First-principles data

Within optB88-vdW//rev-vdW-DF2, HI adsorbed on Al-terminated NiAl(100) (remark: the same calculation in rev-vdW-DF2 missed its lab check on binding energies; some starts fell apart, so it may be short-lived) is found to have a harmonic free energy of adsorption at 10 Pa (200 °C) of 0.67 eV, a harmonic free energy of adsorption at 10 Pa (300 °C) of 0.87 eV and a harmonic free energy of adsorption at 10 Pa (400 °C) of 1.07 eV.

Al(MeCp) adsorbed on Al-terminated D023-ZrAl3(110) was studied in RPBE//rev-vdW-DF2 (remark: the same calculation in rev-vdW-DF2 missed its lab check on binding energies), where its harmonic free energy of adsorption at 10 Pa (200 °C) equals 0.15 eV, its harmonic free energy of adsorption at 10 Pa (300 °C) equals 0.41 eV and its harmonic free energy of adsorption at 10 Pa (400 °C) equals 0.67 eV.